First-principles data

| compound | space group | case | functional | bulk elastic modulus [GPa] |
|---|---|---|---|---|
| BaSr2(AsO4)2 | R-3m | - | r2SCAN | 87 |
| Al1 Cl6 I3 | C2/c | - | r2SCAN | 5 |
| Ho$_4$Tl$_5$ | P6$_3$/mcm, #193 | - | r2SCAN | 60 |
| F$_2$Mn$_3$O$_4$Si | Pnma, #62 | - | r2SCAN+U | 117 |
| Mg$_7$Sn$_4$Sr$_3$ | C2/m, #12 | - | r2SCAN+rVV10 | 41 |
| C$_2$SiV$_4$ | Cmcm, #63 | - | PBEsol | 246 |
| Ca$_5$O$_6$Zn | C2, #5 | - | r2SCAN+rVV10 | 119 |
| Rh3Sn4 | Pnma | - | r2SCAN | 124 |
| Fe4Ti2O9 | C2/c | - | r2SCAN+U | 188 |
| Rh$_2$ScTl | Fm$\bar{3}$m, #225 | - | r2SCAN | 161 |
| Ca12Fe8HfZr7Si4O48 | P-1 | - | r2SCAN+U | 128 |
| Ba$_2$S$_4$Si | Pnma, #62 | - | r2SCAN | 38 |
| alpha-SeTi$_2$ | - | - | PBEsol | 143 |
| CrKO$_2$ | P6$_3$/mmc, #194 | - | r2SCAN | 128 |
| Ni$_9$O$_{10}$ | P$\bar{1}$, #2 | - | r2SCAN+U+rVV10 | 195 |
| Pd$_7$RhSb$_{16}$Sm$_8$ | I$\bar{4}$m2, #119 | - | PBEsol | 78 |
| AlB$_8$Ta$_3$ | P6/mmm, #191 | - | r2SCAN | 265 |
| CMg$_2$Sc$_2$ | R$\bar{3}$m, #166 | - | r2SCAN | 60 |
| Sc2Te5O13 | P-1 | - | r2SCAN+D4 | 52 |
| La2Au12Ga7 | P-3 | - | r2SCAN | 105 |
| Gd$_4$O$_4$Se$_3$ | Amm2, #38 | - | r2SCAN | 92 |
| Ba$_8$HfO$_{24}$Sn$_7$ | I4/mmm, #139 | - | r2SCAN | 160 |
| CaFeO3 | Pnma | - | r2SCAN | 162 |
| KSrVO4 | P212121 | no spin | r2SCAN | 64 |